PBEsol predicts that Na at the coincidence interface of Cu(111) with bcc Ta(110) (one solute atom per 0.78 nm², matched at 14:10 surface cells, rotated by 10.2°, Ta strained by 3.1% and -2.7%) (remark: the same calculation in r2SCAN missed its lab check; an idealized interface, with no sites tried inside the Ta; the conductor would break within itself first) has a Rice-Wang change in cleavage work per impurity atom (negative when embrittling), impurity left on the Cu side of the cleaved interface of -2.46 eV.
PBEsol gives Ru on the Ni site at the (111) twin boundary in MnP-type NiSi (one impurity atom per 1.14 nm²) (remark: not checked against measurements; the cut leaves faces that lie above the crystal's plain ones) a Rice-Wang change in work of separation per solute atom, solute at its most stable site on either fracture surface (negative if embrittling) of 0.29 eV.
r2SCAN predicts that In at the Σ19 (116)[1-10] symmetric tilt grain boundary in bcc Mo (one solute atom per 0.61 nm²) (remark: only its sign was checked against measurements) has a free-surface minus interface segregation energy per solute atom (Rice-Wang, negative = embrittling), with the solute at its as-cleaved surface site of -0.95 eV and an areal change in separation energy caused by the solute, with no solute rearrangement to other sites on the fracture surface of -0.25 J/m².
RPBE predicts that S in place of Mo at the coincidence heterointerface of tetragonal MoSi$_2$(110) and pure Ru(0001) (1.24 nm² of interface per solute atom, supercell with 7:19 surface cells, rotation angle 4.2°, in-plane strains in Ru of 1.6% and 1.3%) (remark: the same calculation in r2SCAN missed its lab check; an idealized interface, with no sites tried inside the Ru; the conductor would break within itself first) has a Rice-Wang change in cleavage work per impurity atom (negative when embrittling), impurity left on the Ru side of the cleaved interface of -3.49 eV.
PBEsol gives Ti at the Cu(111)/Al-terminated wurtzite AlN(0001) coincidence interface (one solute atom per 0.72 nm², with AlN strained -2.2% and -2.2% to fit a 13:9 surface-cell match at 13.9° rotation) (remark: the same calculation in r2SCAN missed its lab check; an idealized interface, with no sites tried inside the AlN; the conductor would break within itself first) a Rice-Wang change in cleavage work per impurity atom (negative when embrittling), impurity left on the Cu side of the cleaved interface of 0.08 eV.
PBEsol predicts that Bi at the Σ13 (320)[001] symmetric tilt grain boundary in fcc Cu (one solute atom per 0.69 nm²) (remark: only its sign in r2SCAN was checked against measurements) has a Rice-Wang change in work of separation per solute atom, solute at its most stable site on either fracture surface (negative if embrittling) of -1.63 eV.
r2SCAN gives C at the coincidence interface of Cu(111) with C-terminated 3C-SiC(-1-1-1) (one solute atom per 0.72 nm², with SiC strained -1.4% and -1.4% to fit a 13:9 surface-cell match at 13.9° rotation) (remark: this method missed its lab check; an idealized interface, with no sites tried inside the SiC; includes a transfer of charge that parted faces wouldn't have) a Rice-Wang change in cleavage work per impurity atom (negative when embrittling), impurity left on the SiC side of the cleaved interface of -0.34 eV and a change in work of separation per unit area, solute on the SiC fracture surface of -0.08 J/m².
r2SCAN predicts that Sc-site Ru at the Σ11 (113) symmetric grain boundary ([1$\bar{1}$0] tilt axis) of L12-type Al$_3$Sc (one impurity atom per 1.11 nm²) (remark: not checked against measurements) has a Rice-Wang change in work of separation per solute atom, solute at its most stable site on either fracture surface (negative if embrittling) of 0.04 eV, a W$_{sep}$(segregated) − W$_{sep}$(clean), solute at the lowest-energy site on either fracture surface of 0.01 J/m² and a surface binding energy of the solute with respect to a substitutional site in bulk Al$_3$Sc, most stable site on either fracture surface, negative for binding of -1.13 eV.
r2SCAN gives Pb at the coincidence-site interface joining Mo(001) to TiN(001) (one solute atom per 0.79 nm², with TiN strained -0.7% and -0.7% to fit a 8:9 surface-cell match at 45° rotation) (remark: this method missed its lab check; an idealized interface, with no sites tried inside the TiN) a Rice-Wang change in cleavage work per impurity atom (negative when embrittling), impurity left on the TiN side of the cleaved interface of 0.29 eV and a change in work of separation per unit area, solute on the TiN fracture surface of 0.06 J/m².
RPBE gives Sn segregant at the coincidence interface between Mo(110) and β-Si$_3$N$_4$(0001) (one solute atom per 1.05 nm², with Si$_3$N$_4$ strained 3.6% and 1.5% to fit a 15:2 surface-cell match at 19.5° rotation) (remark: the same calculation in r2SCAN missed its lab check; an idealized interface, with no sites tried inside the Si3N4; the fracture surfaces are metastable; the parted face has a broken bond, near which the guest sits; includes a transfer of charge that parted faces wouldn't have) a Rice-Wang change in cleavage work per impurity atom (negative when embrittling), impurity left on the Si$_3$N$_4$ side of the cleaved interface of -1.46 eV.
RPBE+D4 gives Co at the coincidence interface of Ir(111) with two sheets of graphene (one solute atom per 0.83 nm², matched at 13:16 surface cells, rotated by 13.9°, graphene strained by -0.5% and -0.5%) (remark: the same calculation in r2SCAN missed its lab check; an idealized interface, with no sites tried inside the graphene) a Rice-Wang change in cleavage work per impurity atom (negative when embrittling), impurity left on the Ir side of the cleaved interface of -0.02 eV.
PBEsol predicts that C occupying an interfacial Si site in the coincidence-matched Si-terminated NiSi$_2$(111)/Ta-terminated WC-type TaN(0001) heterostructure (one solute atom per 0.88 nm², with TaN strained -1% and -1% to fit a 7:12 surface-cell match at 10.9° rotation) (remark: the same calculation in r2SCAN missed its lab check; an idealized interface, with no sites tried inside the TaN; the conductor would break within itself first) has a Rice-Wang change in cleavage work per impurity atom (negative when embrittling), impurity left on the NiSi$_2$ side of the cleaved interface of 1.83 eV.